Computed values

Within OFR2, Ir5Ni4 (I4/mmm) is found to have a density of states within about 0.2 eV of the Fermi level of 1.416 states/eV per atom, a spin polarisation near the Fermi level of -4.85 % and a largest spin moment on one atom of 0.509 μB.